| compound | case | theory | principal ¹⁴N hyperfine value (smallest in size) [MHz] | principal ¹⁴N hyperfine value (middle in size) [MHz] | principal ¹⁴N hyperfine value (largest in size) [MHz] | core-polarization part of the isotropic ¹⁴N hyperfine coupling [MHz] |
|---|---|---|---|---|---|---|
| beta-trisilicon tetranitride | Pt_Si center, charge -1, spin 1/2, about C1 symmetry, nucleus: N with 2 Si at 1.66 Å and 1 Pt at 2.12 Å, 2.12 Å from the atom with the most spin | HSE06 | 37.3 | 37.8 | 68.7 | -9.70 |